Simulation summary

At the LC-ωPBE-D3(BJ)/SMD//B3LYP-D4 with no outer waters level, the aqueous conversion of [Hf(C6H4O2)2(OH)2]²⁻ (distorted octahedral, singlet, ligand bound by 4 phenolic O) to [Hf(C6H4O2)(C6H5O2)(OH)3]²⁻ (octahedral, singlet, ligand bound by 3 phenolic O, protonated at phenolic O) (balanced by liquid water; ligand, in any protonation state: catecholate) (remark: not checked against measurements) shows a standard Gibbs energy change at 25 °C of 19.2 kJ mol⁻¹.